{"formula": "clean Rh(111) surface", "case": "surface Rh atom (bonded to 9 Rh, and to Al of the adsorbate; level with the adsorbate-free surface's top heavy atom) beside the adsorbed product of the step AlMe3 → AlMe2* + Me*, surface coverage 1.01 nm⁻²", "xc": "PBEsol ΔSCF on r2SCAN+rVV10 geometries", "remark": "its lab check passed, but had no case like this; the product may have lower forms", "EB(Rh 3d5/2) (EF = 0, calibrated to one experimental line) [eV]": 306.83, "Rh 3d5/2 core-level shift with respect to the substrate line [eV]": -0.39}